Simulation summary

[DFT-PBE] Mg3AsSb (space group Pmm2, #25), neutral Mg self-interstitial (Mg_i), calculated in a cell of 30 atoms: largest shift of a host atom = 0.259 Å
[DFT-PBEsol] L12 TiPt3 (space group Pm-3m), (111) surface, 9.0 Å film: surface energy = 2.02 J/m²
[DFT (LDA)] α-SnS (space group Pnma), (010) surface, 8.1 Å film (remark: doubtful: it includes the strain energy of another functional's geometry): surface energy = 0.51 J/m²
[DFT-PBE] Cu2InAlO4 (space group P-3m1, #164), neutral Al antisite on the In site (Al_In), 32-atom supercell, referenced to the pure elements: formation energy = -4.01 eV
[PBE+D4] FeB-type LaSi(010) surface, 4.0 Å thick layer: ionization energy = 2.49 eV
[PET-OMat-S (machine-learned potential)] Al3InB2N6 (space group P1): bulk modulus = 216 GPa
[WC] zinc blende SiGe(110) surface, d_slab = 21.8 Å, hydrogen termination: electron affinity = 3.60 eV
[DFT-PBEsol] Pb3Se2Te (space group I4/mmm), (110) surface, 9.3 Å film: electron affinity = 3.87 eV
[DFT (LDA)] Mo2S3Se (space group P-3m1, #164), Se-site Sb (Sb_Se), substituted fraction x = 1/6 (remark: doubtful: it includes the strain energy of another functional's geometry): substitution energy = 2.02 eV
[B3LYP] CrWMo2O12 (space group P4, #75) (remark: doubtful: it includes the strain energy of another functional's geometry): energy of mixing from WMoO6 and CrMoO6 in the P4cc structure = 25.23 meV/atom
[DFT-PBEsol] AlB2N3 (space group I-4m2), Ge substituting for Al, 1 in 5: lattice constant a = 2.711 Å, lattice constant c = 11.96 Å, mean distance from the doped site to its 4 nearest neighbours = 1.849 Å, change in volume per atom = 0.609 %
[PBE0@PBE] MoSeTe (space group P63mc, #186): calculated smallest direct gap = 2.440 eV